First-principles data

[DFT (PBEsol)] SnF2 (P42/mnm): computed smallest direct gap = 2.648 eV
[r2SCAN meta-GGA] SnPtS2Se2, 2D slab: computed smallest direct gap = 1.406 eV
[DFT (PBEsol)] MgHf2O5 (Cmcm), +1% biaxial strain in the (010) plane, other dimensions held: computed smallest direct gap = 4.814 eV
[HSE06@PBE] ordered Sn0.5Si0.5O2 (#5): computed smallest direct gap = 4.677 eV